| compound | case | theory | remark | number of contacts per unit area between film Pb and electrode Ir atoms [per nm²] | shortest contact distance between film Pb and electrode Ir atoms [angstrom] | mean separation of film Pb and electrode Ir atoms in contact across the interface [angstrom] |
|---|---|---|---|---|---|---|
| T-phase (P4mm) PbTiO<sub>3</sub> (001) layer between two grounded Ir (001) contacts | 17 cation planes thick, ending in PbO, fcc Ir strained to fit the film, abrupt single-domain model, at the interface that the polarization points toward | r²SCAN+rVV10 | not checked against measurements | 6.6 | 2.72 | 2.72 |
| MFM capacitor of tetragonal (P4mm) PbTiO<sub>3</sub> (001) with its Ir-terminated IrAl(001) top and bottom electrodes shorted | 16 cation planes thick, ending in TiO2 below and PbO above, CsCl-type IrAl strained to fit the film, abrupt single-domain model, polarized toward the top interface, at the interface that the polarization points toward | r²SCAN+rVV10 | not checked against measurements; the electrode is strained by up to 8.3% | 6.6 | 2.68 | 2.68 |